DFT results

Mg3ZnO4 (Pm-3m), (100) surface | DFT (r2SCAN) | surface energy: 1.0 J/m2
Ru3Au5 (Pmmn) | DFT (r2SCAN) | magnetic moment: 0.0 μB/atom